Computed values

Compound	Symmetry	System	measured	Method	Remark	Result
W3PdGe2Si3	Fmm2	-	-	TPSS	doubtful: it includes the strain energy of another functional's geometry	energy of formation -0.03 eV per atom
AlIn3N2P2	Cm	-	-	r²SCAN	doubtful: it includes the strain energy of another functional's geometry	energy of mixing from In2NP and Al2NP in the Pmc21 structure 43.94 meV/atom
Hf2CH(11-20) surface	R-3m	thickness t = 6.5 Å	-	PBEsol	-	surface energy 2.97 J/m²
SiC	P-6m2	2D sheet, 3 monolayers	bulk SiC (8H, P63mc): band gap = 2.86 eV (indirect, exciton gap)	HSE06@PBE	-	calculated band gap 2.78 eV
BAlN2(11-20) surface	P3m1	thickness t = 8.6 Å	-	CHGNet 0.3.0 (machine-learned potential)	-	surface energy 0.25 J/m²
face-centered cubic Al(110) surface	-	thickness t = 7.1 Å	Al (Fm-3m): mean surface energy = 1.08 J/m² (solid at melting point)	PBEsol	-	surface energy 1.12 J/m²
Zr2Si(101) surface	I4/mcm	thickness t = 4.1 Å	-	PBE	-	work function 2.99 eV
PbS(10-10) surface	P6_3mc	thickness t = 14.2 Å	PbS (Fm-3m): electron affinity = 4.6 eV (300 K)	PW91	-	electron affinity 4.26 eV